DFT results

r2SCAN+rVV10 gives a slab model of the orthorhombic Pca21 HfO$_2$ (001) surface (free-standing, 6 cation layers) (polar axis [001], 1×2 slab with 2 OH⁻ added to the positively poled face and 2 H⁺ to the negatively poled face, 2 Hf replaced by Sc and 1 O removed per 52 Å² cell, Sc in the outermost cation layer of the negatively poled face) (remark: not checked against measurements) a solution energy (taking up bixbyite Sc2O3 and giving off monoclinic HfO2) of -0.325 eV per Sc.